Simulation summary

Q: What does PBE0-D3(BJ) give for the gas-phase reaction HfCl3(OtBu) → HfCl2(OtBu) + Cl?
A: The Hf-Cl distance to the leaving ligand in the reactant is 2.329 Å, the total Wiberg-Mayer bond order to the leaving ligand is 0.99, the relaxed force constant of the bond that breaks is 241 N/m, the Bader charge on the leaving ligand in the reactant is -0.65 e and the electronic dissociation energy to unrelaxed fragments is 538 kJ/mol.